r2SCAN+U shifted to the HSE06 gap gives TbNi(SO4)(OH)3 (P212121) a refractive index n along [100] at λ = 589 nm of 1.70, a b-axis refractive index at 589 nm of 1.70 and a refractive index at 589 nm for light polarized along c of 1.69.
r2SCAN shifted to the HSE06 gap gives Sr₂YBiCu₂O₇ (Ima2) a refractive index n along [100] at λ = 589 nm of 2.52, a b-axis refractive index at 589 nm of 2.89 and a refractive index at 589 nm for light polarized along c of 2.87.
r2SCAN shifted to the HSE06 gap gives SrPb₂HgF₈ (Pmmm) a refractive index n along [100] at λ = 589 nm of 1.75, a b-axis refractive index at 589 nm of 1.76 and a refractive index at 589 nm for light polarized along c of 1.75.
r2SCAN+U+rVV10 shifted to the HSE06 gap gives RbLaCo₂Cl₈ (R-3) an ordinary-ray index of refraction at a wavelength of 589 nm of 1.76 and a refractive index at 589 nm for light polarized along c of 1.79.